Compound	Space group	System	Theory	Remark	Result
tetragonal MnPt8	I4/mmm	-	DFT-LDA	-	density of electronic states g(E) within roughly 0.2 eV on either side of the Fermi level 1.298 states/eV per atom; spin polarisation near the Fermi level 28.92 %; max. atomic spin moment ms 3.475 Bohr magnetons
rhombohedral Sc4S	R-3m	under 0.5 GPa	r2SCAN meta-GGA	-	density of electronic states g(E) within roughly 0.2 eV on either side of the Fermi level 1.227 states/eV per atom
tetragonal Zr2Al	I4/mcm	-	DFT-LDA	-	density of electronic states g(E) within roughly 0.2 eV on either side of the Fermi level 1.187 states/eV per atom
tetragonal InZn	I41/amd	-	DFT (PBEsol)	-	density of electronic states g(E) within roughly 0.2 eV on either side of the Fermi level 0.348 states/eV per atom; Fermi-surface average of vF 15.50 10⁵ m/s; unscreened plasma energy averaged over polarisation directions 11.16 eV; Drude ħω_p (ab-plane component) 10.69 eV; bare c-axis plasma frequency ωp,c 12.05 eV; ρ0λ averaged over transport directions 6.402 10⁻¹⁶ Ω m²
orthorhombic MnInNO	Pmc21	-	r2SCAN meta-GGA	not the ground state	density of electronic states g(E) within roughly 0.2 eV on either side of the Fermi level 0.128 states/eV per atom; spin polarisation near the Fermi level 72.78 %; max. atomic spin moment ms 4.129 Bohr magnetons
tetragonal TiRhAl2	P4mm	-	r2SCAN meta-GGA	-	density of electronic states g(E) within roughly 0.2 eV on either side of the Fermi level 0.767 states/eV per atom; Fermi-surface average of vF 2.370 10⁵ m/s; c11 146.1 GPa; c12 162.6 GPa; c13 137.9 GPa; c33 169.8 GPa
Mo3RhAl4	Cmmm	-	DFT-LDA	-	density of electronic states g(E) within roughly 0.2 eV on either side of the Fermi level 0.604 states/eV per atom
trigonal LaGaSi2	P-3m1	-	HSE06 hybrid DFT	-	density of electronic states g(E) within roughly 0.2 eV on either side of the Fermi level 0.334 states/eV per atom
tetragonal TaPt4	I4/m	-	AM05	-	density of electronic states g(E) within roughly 0.2 eV on either side of the Fermi level 1.050 states/eV per atom
rhombohedral nickel monotelluride (NiTe)	R-3m	-1% [1-100] uniaxial strain	HSE12s+SOC	-	density of electronic states g(E) within roughly 0.2 eV on either side of the Fermi level 0.528 states/eV per atom; Fermi-surface average of vF 6.410 10⁵ m/s
α-TiPt	-	+1.5% [001] uniaxial strain	r2SCAN meta-GGA	-	density of electronic states g(E) within roughly 0.2 eV on either side of the Fermi level 0.864 states/eV per atom; Fermi-surface average of vF 3.680 10⁵ m/s; strain energy 2.836 meV per atom; uniaxial stress (tension positive) 3.790 GPa
cubic ScReNi4	F-43m	-	HSE03	-	density of electronic states g(E) within roughly 0.2 eV on either side of the Fermi level 0.618 states/eV per atom; spin polarisation near the Fermi level -58.87 %; max. atomic spin moment ms 1.818 Bohr magnetons
orthorhombic CrAg5	Cmmm	-	PBEsol+SOC	-	density of electronic states g(E) within roughly 0.2 eV on either side of the Fermi level 0.358 states/eV per atom; max. atomic spin moment ms 3.720 Bohr magnetons; maximum absolute local orbital moment 0.028 Bohr magnetons
RuAl	Cmme	-	WC	-	density of electronic states g(E) within roughly 0.2 eV on either side of the Fermi level 1.000 states/eV per atom
YCo2B2	I4/mmm	-	DFT (PBEsol)	-	density of electronic states g(E) within roughly 0.2 eV on either side of the Fermi level 0.329 states/eV per atom; unscreened plasma energy averaged over polarisation directions 4.436 eV; Drude ħω_p (ab-plane component) 3.880 eV; bare c-axis plasma frequency ωp,c 5.378 eV; ρ0λ averaged over transport directions 13.67 10⁻¹⁶ Ω m²; resistivity–mean free path product in the basal plane 17.97 10⁻¹⁶ Ω m²
trigonal ZrVN	P3m1	-	HSE06 hybrid DFT	-	density of electronic states g(E) within roughly 0.2 eV on either side of the Fermi level 0.280 states/eV per atom; Fermi-surface average of vF 3.661 10⁵ m/s; modulus of rigidity (Hill average) 86.24 GPa; polycrystalline Young's modulus (Hill) 227.9 GPa; c11 380.3 GPa; c12 132.8 GPa
monoclinic TiTa2VC2	Pm	-	r2SCAN-L	-	density of electronic states g(E) within roughly 0.2 eV on either side of the Fermi level 0.396 states/eV per atom
orthorhombic Fe2NiPd	Cmmm	cell parameters taken from Fe2PtPd	DFT (PBEsol)	-	density of electronic states g(E) within roughly 0.2 eV on either side of the Fermi level 0.745 states/eV per atom; Fermi-surface average of vF 3.970 10⁵ m/s; spin polarisation near the Fermi level -59.18 %; max. atomic spin moment ms 2.927 Bohr magnetons
tetragonal Nb3HfCN3	I4mm	-	DFT (PBEsol)	-	density of electronic states g(E) within roughly 0.2 eV on either side of the Fermi level 0.451 states/eV per atom; modulus of rigidity (Hill average) 167.9 GPa; polycrystalline Young's modulus (Hill) 427.4 GPa; c11 696.7 GPa; c12 127.1 GPa; c13 136.8 GPa
monoclinic Ti4PAsBi2	P2/m	-	BEEF-vdW	-	density of electronic states g(E) within roughly 0.2 eV on either side of the Fermi level 0.708 states/eV per atom
beta-titanium(III) bromide	-	-	rVV10	doubtful: the k-mesh, or the interpolation on it, may be too coarse	density of electronic states g(E) within roughly 0.2 eV on either side of the Fermi level 1.073 states/eV per atom; spin polarisation near the Fermi level 55.79 %; max. atomic spin moment ms 0.141 Bohr magnetons
tetragonal SrCuO2	-	(001) plane strained biaxially by -0.8%	DFT-LDA	-	density of electronic states g(E) within roughly 0.2 eV on either side of the Fermi level 0.166 states/eV per atom; Fermi-surface average of vF 7.074 10⁵ m/s; strain energy 2.086 meV per atom; mean in-plane stress σ∥ (positive = tensile) -3.396 GPa
tetragonal ZrAg2In	P4mm	-	r2SCAN meta-GGA	-	density of electronic states g(E) within roughly 0.2 eV on either side of the Fermi level 0.559 states/eV per atom; Fermi-surface average of vF 4.838 10⁵ m/s; unscreened plasma energy averaged over polarisation directions 4.900 eV; Drude ħω_p (ab-plane component) 4.834 eV; bare c-axis plasma frequency ωp,c 5.029 eV; ρ0λ averaged over transport directions 12.51 10⁻¹⁶ Ω m²
cubic Sr6AlFeO2	Fm-3m	uniaxial ε_[111] = -1.5%, ε⊥ = 0	DFT-LDA	-	density of electronic states g(E) within roughly 0.2 eV on either side of the Fermi level 1.223 states/eV per atom; spin polarisation near the Fermi level -53.79 %; max. atomic spin moment ms 2.760 Bohr magnetons
CrPd4	I4/m	-	TASK	not the ground state	density of electronic states g(E) within roughly 0.2 eV on either side of the Fermi level 1.231 states/eV per atom; spin polarisation near the Fermi level 77.28 %; max. atomic spin moment ms 3.819 Bohr magnetons
YRhAuAg	Pmmm	-	optB88-vdW	-	density of electronic states g(E) within roughly 0.2 eV on either side of the Fermi level 0.134 states/eV per atom
TiAu2	I4/mmm	+2.4% biaxial strain in the (100) plane	r2SCAN meta-GGA	-	density of electronic states g(E) within roughly 0.2 eV on either side of the Fermi level 0.436 states/eV per atom; Fermi-surface average of vF 3.570 10⁵ m/s; spin polarisation near the Fermi level 37.55 %; max. atomic spin moment ms 0.525 Bohr magnetons; strain energy 5.872 meV per atom; mean in-plane stress σ∥ (positive = tensile) 2.111 GPa
trigonal MgYCu2Si2	P-3m1	cell parameters taken from MgYPt2Si2	DFT-LDA	-	density of electronic states g(E) within roughly 0.2 eV on either side of the Fermi level 0.337 states/eV per atom
tetragonal TaCuPtPd	I-4m2	-	r2SCAN+SOC	-	density of electronic states g(E) within roughly 0.2 eV on either side of the Fermi level 0.850 states/eV per atom; Fermi-surface average of vF 2.426 10⁵ m/s
tetragonal SrPd2Au4	I4/mmm	-	DFT (PBEsol)	-	density of electronic states g(E) within roughly 0.2 eV on either side of the Fermi level 0.370 states/eV per atom; modulus of rigidity (Hill average) 39.60 GPa; polycrystalline Young's modulus (Hill) 107.7 GPa; c11 172.0 GPa; c12 127.2 GPa; c13 84.88 GPa
orthorhombic V5Al	Cmmm	-	HISS	-	density of electronic states g(E) within roughly 0.2 eV on either side of the Fermi level 0.506 states/eV per atom
Si2CGe	Pmn21	+2.4% uniaxial strain along [010], other dimensions held	r2SCAN meta-GGA	-	density of electronic states g(E) within roughly 0.2 eV on either side of the Fermi level 0.163 states/eV per atom; strain energy 7.182 meV per atom; uniaxial stress (tension positive) 6.212 GPa